Compound & Case & Functional & Al-Cl distance at the transition state (a bond that the reaction forms) [Å] & Chlorine–hydrogen separation in the transition state for the bond that breaks [Å] & TS imaginary frequency (lower bound) [1/cm] \\
\hline
alpha-Al$_2$O$_3$ (0001) after chlorination, with 5.1 singly coordinated Cl and 5.1 bridging OH per nm² & etch step *AlCl + HCl(g) → *AlCl-Cl + H (on 1 O) (HCl splitting its H-Cl bond), 1.37 nm² cell & r²SCAN+rVV10 & 2.77 & 1.48 & 586 \\